DFT results

compound, symmetry, case, method, remark, axial hyperfine parameter b of ⁹¹Zr (defined by A∥ = a + 2b) [MHz]
monoclinic ZrO2, P21/c, "F on O's site next to interstitial H, charge +1, spin 1/2, on the O site with 3 Zr at a mean 2.09 Å, about C1 symmetry, nucleus: Zr with 7 O at 2.07 to 2.31 Å, 3.31 Å from the atom with the most spin", DD-PBE0 on HSE06 geometries, "hardly checked against measurements for such a metal; this charge is never the stable one; the orbital term is left out, and may be large; the isotropic part lacks core polarization", -1.71
HfZrO4, Pc, "vacancy of O next to interstitial H, polar orthorhombic phase, Hf and Zr in alternate (001) planes, charge -2, spin 1/2, on the O site with 1 Hf and 2 Zr at a mean 2.11 Å, about C1 symmetry, nucleus: Zr with 1 H at 2.10 Å and 6 O at 2.10 to 2.75 Å, 3.17 Å from the atom with the most spin", PBEsol on HSE06 geometries, "hardly checked against measurements for such a metal; the orbital term is left out, and may be large; the isotropic part lacks core polarization", -10.4